Formula & Space group & Case & Method & Remark & Result \\
\hline
V$_{2}$Ru$_{3}$ & I4/mmm, #139 & - & LAK & - & density of electronic states g(E) within roughly 0.4 eV on either side of the Fermi level 0.754 states/eV per atom \\
ZrNb$_{2}$MoN$_{4}$ & P3m1, #156 & neutral N$_\text{i}$, 32-atom cell & r2SCAN+SOC & - & density of electronic states g(E) within roughly 0.4 eV on either side of the Fermi level 0.307 states/eV per atom \\
Mg$_{2}$NiAg & P4/mmm, #123 & Au$_\text{Ag}$, 1 in 8 & r2SCAN+SOC & - & density of electronic states g(E) within roughly 0.4 eV on either side of the Fermi level 0.404 states/eV per atom \\
PdPtGe & P6$_{3}$mc, #186 & Al$_\text{Ge}$, 1 in 12 & optPBE-vdW & - & density of electronic states g(E) within roughly 0.4 eV on either side of the Fermi level 0.341 states/eV per atom \\
PtNi$_{3}$GeSi$_{3}$ & R3, #146 & neutral V$_\text{Ge}$, 32-atom cell & r2SCAN & - & density of electronic states g(E) within roughly 0.4 eV on either side of the Fermi level 0.327 states/eV per atom \\
SrPb$_{3}$ & Pm$\bar{3}$m, #221 & - & OFR2 & - & density of electronic states g(E) within roughly 0.4 eV on either side of the Fermi level 0.439 states/eV per atom \\
V$_{3}$Cu$_{2}$ & I4/mmm, #139 & Ni$_\text{Cu}$, 1 in 10 & BEEF-vdW & - & density of electronic states g(E) within roughly 0.4 eV on either side of the Fermi level 0.857 states/eV per atom \\
TiCoAl$_{4}$ & Amm2, #38 & - & r2SCAN & - & density of electronic states g(E) within roughly 0.4 eV on either side of the Fermi level 0.532 states/eV per atom \\
La$_{2}$Sn$_{5}$ & P2/m, #10 & neutral V$_\text{La}$ (10-fold site), 28-atom cell & PBEsol & - & density of electronic states g(E) within roughly 0.4 eV on either side of the Fermi level 0.569 states/eV per atom \\
ordered Hf$_{0.5}$Zr$_{4.5}$Ga$_{3}$O & Amm2, #38 & close pair & r2SCAN+SOC & - & density of electronic states g(E) within roughly 0.4 eV on either side of the Fermi level 0.540 states/eV per atom \\
Sr$_{2}$RhGa & R3m, #160 & - & r2SCAN & - & density of electronic states g(E) within roughly 0.4 eV on either side of the Fermi level 0.712 states/eV per atom \\
stannite Cu2MnSnSe4 & I-42m & Sb substituting for Sn, 1 in 4 & PBEsol & - & density of electronic states g(E) within roughly 0.4 eV on either side of the Fermi level 0.272 states/eV per atom; electron spin polarization in an energy window around E$_{F}$ 22.13 %; net μ$_{spin}$ per cell 17.97 μ_B; maximum local spin moment 3.962 μ_B \\
Nb3Rh & Pm-3n & Au substituting for Rh, 25% Au & r2SCAN+SOC & - & density of electronic states g(E) within roughly 0.4 eV on either side of the Fermi level 0.942 states/eV per atom \\
LaRh$_{2}$NiB & P2/m, #10 & Fe$_\text{Ni}$, 1 in 6 & SOGGA & - & density of electronic states g(E) within roughly 0.4 eV on either side of the Fermi level 0.287 states/eV per atom; electron spin polarization in an energy window around E$_{F}$ -38.42 %; net μ$_{spin}$ per cell 1.171 μ_B; maximum local spin moment 1.458 μ_B \\
Bi$_{2}$Pd & Pa$\bar{3}$, #205 & - & PBEsol & - & density of electronic states g(E) within roughly 0.4 eV on either side of the Fermi level 0.462 states/eV per atom \\
ZrTi$_{4}$NbN$_{6}$ & P3m1, #156 & neutral O$_\text{i}$, 48-atom cell & GAM & - & density of electronic states g(E) within roughly 0.4 eV on either side of the Fermi level 0.399 states/eV per atom \\
ZrSiP$_{2}$ & P1, #1 & Te$_\text{P}$ (next to 1 Si), 1 in 14 & PBEsol & - & density of electronic states g(E) within roughly 0.4 eV on either side of the Fermi level 0.232 states/eV per atom \\
TiMnS$_{4}$ & P2/m, #10 & As$_\text{S}$ (next to 1 Mn and 2 Ti), 1 in 24 & r2SCAN & - & density of electronic states g(E) within roughly 0.4 eV on either side of the Fermi level 0.239 states/eV per atom; electron spin polarization in an energy window around E$_{F}$ 30.02 %; net μ$_{spin}$ per cell 17.1 μ_B; maximum local spin moment 3.051 μ_B \\
Rb$_{2}$NbBr$_{2}$I$_{4}$ & C2/m, #12 & Te$_\text{I}$ (3-fold site), 1 in 16 & HSE06 & - & density of electronic states g(E) within roughly 0.4 eV on either side of the Fermi level 0.270 states/eV per atom \\
Mn2Ga & I4/mmm & - & r2SCAN & - & density of electronic states g(E) within roughly 0.4 eV on either side of the Fermi level 0.904 states/eV per atom \\
Zr2S3 & P-31c & Ta substituting for Zr (site 2 of 3), 1 in 16 & PBEsol & - & density of electronic states g(E) within roughly 0.4 eV on either side of the Fermi level 0.430 states/eV per atom \\
V$_{6}$IrAl & Pm$\bar{3}$, #200 & Ru$_\text{Ir}$, 1 in 4 & HSE06 & - & density of electronic states g(E) within roughly 0.4 eV on either side of the Fermi level 0.611 states/eV per atom \\
RhZn2Ga & P4/mmm & - & PBEsol & - & density of electronic states g(E) within roughly 0.4 eV on either side of the Fermi level 0.396 states/eV per atom \\
Hf & Im$\bar{3}$m, #229 & - & PBEsol+SOC & - & density of electronic states g(E) within roughly 0.4 eV on either side of the Fermi level 1.930 states/eV per atom \\
Pd$_{7}$Cu$_{4}$Ga & P$\bar{3}$m1, #164 & - & HSE06 & - & density of electronic states g(E) within roughly 0.4 eV on either side of the Fermi level 0.286 states/eV per atom \\
Mg$_{4}$Au$_{5}$Cu & P4/mmm, #123 & - & LAK & - & density of electronic states g(E) within roughly 0.4 eV on either side of the Fermi level 0.258 states/eV per atom \\
Zr$_{3}$Co$_{2}$In$_{3}$ & P31m, #157 & neutral In$_\text{Co}$, 24-atom cell & HSEsol & - & density of electronic states g(E) within roughly 0.4 eV on either side of the Fermi level 0.373 states/eV per atom \\
NbPdSi & Pnma, #62 & - & LAK & - & density of electronic states g(E) within roughly 0.4 eV on either side of the Fermi level 0.513 states/eV per atom \\
Ba$_{2}$Mg$_{4}$Sn$_{3}$Bi & P$\bar{4}$m2, #115 & neutral V$_\text{Mg}$ (site 2 of 3), 30-atom cell & r2SCAN & doubtful & density of electronic states g(E) within roughly 0.4 eV on either side of the Fermi level 0.304 states/eV per atom \\
TaMo$_{3}$S$_{4}$Se$_{4}$ & P1, #1 & Te$_\text{Se}$ (site 3 of 4), 1 in 8 & LDA & - & density of electronic states g(E) within roughly 0.4 eV on either side of the Fermi level 0.310 states/eV per atom \\
Co$_{2}$Pt & P$\bar{3}$m1, #164 & Cu$_\text{Pt}$, 25% Cu & SCAN & - & density of electronic states g(E) within roughly 0.4 eV on either side of the Fermi level 0.833 states/eV per atom; electron spin polarization in an energy window around E$_{F}$ -60.46 %; net μ$_{spin}$ per cell 15.36 μ_B; maximum local spin moment 1.941 μ_B \\
HfFeNiSi$_{2}$ & I$\bar{4}$m2, #119 & Zn$_\text{Si}$, 1 in 10 & HISS & - & density of electronic states g(E) within roughly 0.4 eV on either side of the Fermi level 0.248 states/eV per atom \\